LAK on r2SCAN geometries predicts that an O atom (bonded to 3 Ga; 2.69 Å from the defect) at an O vacancy holding two H (charge +2; as one H on metal and a hydroxyl; the missing O was bonded to 2 Ga and 1 Zn; nearest metals Ga at 1.8 Å, Ga at 2.1 Å, Zn at 2.5 Å, Ga at 2.9 Å and Ga at 3.1 Å) in a-Ga-Zn-O (cation ratio Ga:Zn = 5:1) (remark: such values missed their lab check; a learned potential made the glass) has a ¹⁷O quadrupole coupling C_Q (eQV_zz/h) of 6.05 MHz. HISS gives an Ag–vacancy defect pair (Ag_{Zn}–v_{O}) in zinc(II) oxide (total spin moment of 0 μB in the +1 charge state and 1 μB in the 0 charge state) (remark: one charge is never the lowest (negative U); this method missed its lab check) a charge-state transition level (+/0) referenced to the VBM of 2.39 eV and a donor ionization energy (+/0) of 1.08 eV. ωB97M-V/SMD//B3LYP-D4 gives the first intermediate in the aqueous cleavage of the Si-O bond of Si(OSiH3)2(OH)-OH (a cluster model of SiO2) by F⁻ with NH4⁺ (3 further explicit waters, etchant at 1 mol/L, its parts already together, associative path; at this point: adduct) a Si-O WBO (bond to leaving group) of 0.71, an intrinsic atomic orbital partial charge on the central silicon atom of 1.89 e, an IAO charge on the leaving O of -0.92 e and a Wiberg bond order of the new Si–F bond of 0.45. HSE06 on r2SCAN geometries predicts that an O atom (bonded to 3 In and 1 Zn; 3.78 Å from the defect) at an O vacancy holding one H (charge -1; as H on metal; the missing O was bonded to 1 Ga and 3 Zn; nearest metals Zn at 1.5 Å, Ga at 1.7 Å, Zn at 2.0 Å, Zn at 2.3 Å and Ga at 3.4 Å) in amorphous In-Ga-Zn oxide (In:Ga:Zn = 1:3:6) (remark: such values missed their lab check; a learned potential made the glass; metals trap two of the electrons, and in HSE06 such forms are almost never as stable as charge +1) has a ¹⁷O quadrupole coupling C_Q (eQV_zz/h) of 4.14 MHz. HSE06 gives Hf-site Mn (Mn_{Hf}) in HZO [Pc, no. 7] (polar orthorhombic phase, Hf and Zr in alternate (001) planes, charge -2, spin 5/2, about C1 symmetry, nucleus: O with 2 Zr at 1.97 to 2.07 Å and 1 Mn at 2.21 Å, 2.21 Å from the atom with the most spin, mean of 2 alike) (remark: the sign means little, as η is near 1) a ¹⁷O quadrupole coupling constant of 1.18 MHz and an EFG asymmetry parameter η of 0.93. RPBE on r2SCAN geometries predicts that an extra W atom in amorphous W50Si20N30 (relaxed from the largest voids, mean over sites) (remark: the same calculation in r2SCAN missed its lab check; a learned potential made the glass; an estimate, as the glass settled further at some sites; other atoms move most in some hops; single hops understate the barrier to diffusion) has a solution energy at the transition state of the lowest-barrier hop (bulk W reference) of 2.35 eV. transition-state theory on RPBE//r2SCAN+rVV10 gives the etch step (*N)SiF3 + HF(g) + NH3(g) → *NH + NH3(g) + SiF4(g) (HF breaking the last Si-N back bond, with NH3 as the proton's relay; once the site has reacted with 2 HF) on amorphous Si3N4 functionalized with NH2 (4.3/nm²) and NH (4.3/nm²) (scission of the 1.67 Å bond at the Si with starting bonds Si-F 1.58, 1.58, 1.58 Å and Si-N 1.67 Å, in-plane cell area 1.16 nm²) (remark: r2SCAN+rVV10 missed its lab check on barriers; its edge-sharing tetrahedra may be unusually reactive; one patch of a glass that a learned potential made; one site of one small amorphous model; the surface is metastable, as it has a lower form; this method's largest rise lies between other states) a log₁₀ k at 25 °C from an intermediate, k in s⁻¹ of 1.9. binary-encounter-Bethe (BEB) theory on Hartree-Fock orbitals with an ωB97M-V threshold gives gaseous Ni(C2H4)(CO)2 (name: dicarbonyl(ethylene)nickel) (remark: not checked against measurements; its ionization threshold is unsure) a total EI cross section (8 eV) of 0.00531 Å², a total EI cross section (10 eV) of 0.221 Å², a total EI cross section (12 eV) of 0.616 Å² and a total EI cross section (15 eV) of 1.42 Å². r2SCAN+rVV10 predicts that a zero-bias MIM junction of FE ZrO2(001) (Pca2_1) with Ru(0001) on both sides (8 cation planes thick, hcp Ru strained to fit the film, abrupt single-domain model, polarization counted from cubic fluorite, polarized from bottom to top, with one O moved from the film's outermost layer into the electrode at the bottom interface, one per 80 Å², neutral cell, planes counted from the interface that the polarization points away from) (remark: not checked against measurements; the electrode is strained by up to 5.5%) has a DOS(E_F) of cation plane 1 of 0.055 per eV per cation, a DOS(E_F) of cation plane 2 of 0.0033 per eV per cation, a DOS(E_F) of cation plane 3 of 0.00019 per eV per cation, a DOS(E_F) of cation plane 4 of 1.6e-05 per eV per cation, a DOS(E_F) of cation plane 5 of 4.5e-05 per eV per cation and a DOS(E_F) of cation plane 6 of 0.00052 per eV per cation. HISS gives Li on Ga's site next to a vacancy of O in beta-Ga2O3 [C2/m] (on the Ga site with 4 O neighbours at a mean 1.84 Å and the O site with 3 Ga neighbours at a mean 1.91 Å, net spin 2 μB at charge +2 and 1 μB at charge +1) (remark: such barriers missed their lab check, and real ones can be far lower) an E_b (Marcus), electron capture, q = +2 of 1.27 eV. RPBE//rev-vdW-DF2 gives the overall reaction W(C6H6)2(g) + 12 HCOOH(g) → W(s) + 24 CO(g) + 18 H2(g) (remark: this method missed its lab check, putting depositions too far uphill) a reaction energy (electronic) of 22.73 eV, a free energy of reaction, ΔG_r, at 200 °C and a partial pressure of 1 bar for each gas of -1.49 eV, a free energy of reaction, ΔG_r, at 300 °C and a partial pressure of 1 bar for each gas of -5.55 eV and a free energy of reaction, ΔG_r, at 400 °C and a partial pressure of 1 bar for each gas of -9.64 eV. r2SCAN on HSE06 geometries gives an Al–Sc defect pair (Al_{Si}–Sc_{Si}) in 4H-silicon carbide (4H polytype, charge -1, spin 1/2, on the hexagonal site of Si and the quasi-cubic site of Si, about Cs symmetry, nucleus: C with 3 Si at 1.85 Å and 1 Al at 1.95 Å, 3.08 Å from the atom with the most spin, mean of 2 alike) (remark: in a test radical the isotropic part was over 25% off the all-electron value) an A_iso(¹³C) of 6.12 MHz and a dipolar ¹³C hyperfine coupling constant T (A∥ = a_iso + 2T) of 3.07 MHz. r2SCAN ΔSCF on r2SCAN+rVV10 geometries predicts that a C atom (in C3H9Si; bonded to 3 H and Si; one of 3 alike) of reacted SiHMe3 (split into C3H10OSi (with OH from the slab, with no bond to the surface) and H (on Si)) on Si0.5Ge0.5(100), with OH on each dimer's Si and H on its Ge, on alternate sides of the row (coverage 0.82 per nm²) (remark: its lab check passed, but had no case like this; one random arrangement of the alloy; other products may be lower) has a C 1s core-level binding energy (CLBE, from the surface's pre-adsorption vacuum level, aligned to one measured peak) of 288.69 eV. PBEsol ΔSCF on r2SCAN+rVV10 geometries predicts that an N atom (in C6H18N3Zr; bonded to 2 C and Zr; one of 2 alike) of reacted Zr(NMe2)4 (split into C6H18FN3Zr (with F from the slab, on O and Si) and C2H6N (on Si)) on α-cristobalite-type SiO2(101) with a surface fluorine concentration of 4.9 × 10¹⁸ atoms m⁻² (adsorbed at a surface density of 0.61 × 10¹⁴ per cm²) (remark: its lab check passed, but had no case like this; other products may be lower) has a N 1s core-level binding energy (CLBE, from the surface's pre-adsorption vacuum level, aligned to one measured peak) of 404.27 eV. r2SCAN on HSE06 geometries gives an Al–H defect pair (Al_{Y}–H_{i}) in bixbyite yttria (charge 0, spin 1/2, on the Y site with 6 O at a mean 2.28 Å, about C1 symmetry, nucleus: O with 4 Y at 2.27 to 2.28 Å and 1 H at 2.59 Å, 2.59 Å from the atom with the most spin) (remark: this charge is never the stable one) a ¹⁷O quadrupole coupling constant of -0.97 MHz and a spin density integrated over the atom's Voronoi cell of 0.040 electrons. RPBE//rev-vdW-DF2 gives atomic I adsorbed on Si-terminated CoSi2(111) precovered with 3.4 (EtCp) per nm² (1.49 nm² surface supercell) (remark: the same calculation in rev-vdW-DF2 missed its lab check on clean surfaces; the layer has a lower arrangement that the search missed) a binding energy to the surface (negative if bound) of -1.98 eV. rev-vdW-DF2 predicts that the reaction Ru(acac)2(CO)2* + O* → Ru(acac)2(CO)* + CO2* on Ru(0001) precovered with 5.0 O per nm² (1.59 nm² cell, acac: acetylacetonate) (remark: the barrier may be too low, as DFT didn't follow the whole path; DFT didn't follow the whole path) has a TS Ru···C distance (bond cleavage) of 2.11 angstrom, a transition-state C–O distance for the bond being formed of 1.87 angstrom, a magnitude of the TS imaginary frequency with the slab atoms held fixed of 399 cm^-1, a transition-state net Bader charge of the adsorbate of -1.25 e and a zero-point energy correction to the forward activation energy of -0.03 eV. HSE06 gives Ti-site Zn (Zn_{Ti}) in anatase (titania) (charge -1, spin 1/2, about C2v symmetry, nucleus: Ti with 6 O at 1.84 to 2.07 Å, 2.07 Å from the atom with the most spin, mean of 2 alike) (remark: this charge is never the stable one) a p-projected spin magnetization within the atom's PAW sphere of -0.003 electrons and a d-orbital spin population in the atom's PAW sphere of -0.021 electrons. PBEsol on r2SCAN geometries predicts that amorphous Ru46W28N26 with one added Ga atom (largest-void insertion with ionic relaxation, mean of the per-site values) (remark: not checked against measurements; a learned potential made the glass; the glass settled further at some sites; an estimate, as the glass settled further at some sites) has a dissolution energy relative to bulk Ga of -0.26 eV. HSE06 on r2SCAN+rVV10 geometries predicts that a bilayer of GaSe-type GaInSe2 (Se-Ga-In-Se from the bottom) in AbbA CbbC stacking (registry given bottom first, anions in caps) (remark: not checked against measurements) has a VBM energy at 0.18 of the way from Γ to K, with the vacuum level above the slab set to zero of -6.309 eV, a projected weight of the highest-energy valence band state on layer 1 from the bottom of 34 %, a projected weight of the highest-energy valence band state on layer 2 from the bottom of 66 %, a conduction band edge at Γ with respect to the vacuum level above the slab of -4.465 eV, a CBM weight on layer 1 from the bottom of 71 % and a CBM weight on layer 2 from the bottom of 29 %. r2SCAN gives substitutional phosphorus on an tungsten site in a-W2C (site average) (remark: not checked against measurements; a learned potential made the glass) a substitutional defect formation energy (bulk P and bulk W reservoirs) of 0.61 eV. G0W0@ωB97X-D3(BJ)//ωB97X-D3(BJ) gives gaseous PdCl2(PMe3) (name: dichloro(trimethylphosphine)palladium) (remark: not checked against measurements) a binding energy of occupied level 19 counted down from the HOMO, degenerate levels counted once of 23.5 eV and a binding energy of occupied level 20 counted down from the HOMO, degenerate levels counted once of 25.7 eV. HISS + transition-state theory with r2SCAN prefactors gives H_i defect in amorphous Sn-Zn oxide, cation ratio Sn:Zn = 2:1 (site average) (remark: a learned potential made the glass; not checked against measurements) a log10(rate/s⁻¹) at T = 100 °C, Grotthuss-type proton hop from O to O with the lowest barrier, charge +1 of 5.1, a log10(rate/s⁻¹) at T = 250 °C, Grotthuss-type proton hop from O to O with the lowest barrier, charge +1 of 7.4 and a log10(rate/s⁻¹) at T = 400 °C, Grotthuss-type proton hop from O to O with the lowest barrier, charge +1 of 8.6. r2SCAN+rVV10 gives the band of the bend of CH bonded to two C and Ru (mixed with the C-C stretch of CH bonded to two C and Ru; the 4th highest in wavenumber of 6 such; 2 modes per cell) at the reacting site after the step RuCp2 → Ru(C5H5)* + C5H5* on Cu(111) (clean) (0.9 nm² supercell) (remark: such values missed their lab check in r2SCAN+rVV10; the product may have lower forms) a lowest harmonic normal-mode frequency within the band of 1003 cm^-1 and an ω_harm (highest mode of the band) of 1007 cm^-1. HSE06 predicts that a N–Sb defect pair (N_{O}–Sb_{Sn}) in rutile stannic oxide [P42/mnm, no. 136] (charge +1, spin 1/2, about Cs symmetry, nucleus: O with 3 Sn at 2.06 to 2.08 Å, 2.94 Å from the atom with the most spin, mean of 2 alike) has an isotropic hyperfine parameter a for ¹⁷O of -1.78 MHz, a ¹⁷O anisotropic hfi parameter (A∥ − a)/2 of -2.42 MHz, a ¹⁷O quadrupole coupling constant of 6.58 MHz, an EFG asymmetry parameter η of 0.14, a spin density integrated over the atom's Voronoi cell of 0.012 electrons and a p-projected spin magnetization within the atom's PAW sphere of 0.009 electrons. r2SCAN with a full core hole predicts that an O atom (neighbours Ga at 1.83 Å (which has 4 O), Ga at 1.84 Å (4 O), Zn at 1.97 Å (4 O)) in a-Ga-Zn-O (cation ratio Ga:Zn = 1:2) (pristine, quenched model 2, 1 eV broadening, energies calibrated against the measured ZnO peak) (remark: not checked against measurements; a learned potential made the glass) has an O K-edge absorption cross section at the 1st of 3 peaks of 1.07 Mb, an O K-edge XAS intensity at the top of peak 2 of 3 (as a cross section) of 1.00 Mb and a peak absorption cross section σ_peak at the oxygen K edge (3rd peak out of 3) of 0.49 Mb. r2SCAN on r2SCAN+rVV10 geometries predicts that a C atom (in C4H10Al; bonded to 2 H, C and Al, and to Al of the surface) of reacted AlEt3 (split into C4H10Al (on Al and N) and C2H5 (on Al)) on bare AlN(10-10) (coverage 1.08 per nm²) (remark: other products may be lower) has a Bader atomic charge q(C) in the electronic ground state of -0.88 e, an atoms-in-molecules (AIM) charge on C with the core vacancy present and its charge counted of -1.45 e and a change in adsorbate Bader electron population from the ground state to the core-hole state (overestimates electron transfer) of 0.18. harmonic transition-state theory on r2SCAN+rVV10//rev-vdW-DF2 predicts that the reaction SiI3N(CH3)2* → N(CH3)2* + SiI3* on Mo/Si-terminated tetragonal MoSi2(110) (remark: the same calculation in rev-vdW-DF2 missed its lab check on barriers) has a log10 k_fwd (s⁻¹) at 200 °C of 0.2, a log10 k_fwd (s⁻¹) at 300 °C of 2.4, a log10 k_fwd (s⁻¹) at 400 °C of 4.0, a log10 of the reverse rate constant in s⁻¹ at 300 °C, per site at unit coverages of -0.9 and a common logarithm of the reaction probability per molecule striking the surface from the gas at 300 °C of 0.0. PBEsol gives the band of the P-P stretch of PH2 bonded to P (one mode per cell) at the reacting site after the step PH3(g) + H* → PH2* + H2(g) (at a surface P atom; with one H on each dimer) on H-covered In0.5Ga0.5P(001)-2×2 (1.3 nm² cell) (remark: not checked against measurements; the product may have lower forms) an IR intensity per cell with the field normal to the surface of 0.0 km/mol. rev-vdW-DF2 gives OH on Ir(111) at an initial Cp coverage of 1.9 nm⁻² (1.61 nm² surface supercell) (remark: this method missed its lab check on clean surfaces; the layer has a lower arrangement that the search missed; the clean surface's cell may differ in width) a ΔE_ads relative to the clean surface (positive = weaker adsorption) of -0.09 eV. PBE0-D3(BJ)//ωB97X-D3(BJ) predicts that the vapor-phase conversion of IrH(CO)3 into IrH2(CH3O)(CO)3 via CH3OH oxidative addition (remark: the same calculation in ωB97M-V missed its lab check on activation energies) has an enthalpy barrier at 298 K with respect to the free reactants on the singlet potential energy surface of 124.9 kJ mol⁻¹. r2SCAN predicts that a Zn atom (bonded to 5 O at 1.92 to 2.40 Å) in amorphous oxide with a metal composition of In:Ga:Zn = 2:1:3 (defect-free, melt-quenched sample 6) (remark: such values missed their lab check; a learned potential made the glass; the sign means little, as η is near 1) has a ⁶⁷Zn quadrupole coupling constant (C_Q) of -21.5 MHz and an EFG asymmetry parameter η of 0.90.